{"formula": "MgCdZn2O4", "sg": "P4mm", "xc": "LDA", "electronic DOS in a window of about ±0.2 eV centered on the Fermi energy [states/eV per atom]": 0.064}
{"formula": "In2S2Te", "sg": "I4/mmm", "xc": "r²SCAN+D3(BJ)", "electronic DOS in a window of about ±0.2 eV centered on the Fermi energy [states/eV per atom]": 0.739}